Formula & Space group & Case & Method & Remark & Formation energy [eV] \\
\hline
NbMoCN & P-6m2 & neutral C-on-N antisite, 32-atom cell, from the pure elements & hybrid DFT (HSE06) & doubtful: it includes the strain energy of another functional's geometry & 1.41 \\
Ru3CuAl6 & Amm2 & neutral Al vacancy (site 2 of 6), 30-atom cell, from the pure elements & r²SCAN+rVV10 & - & 1.73 \\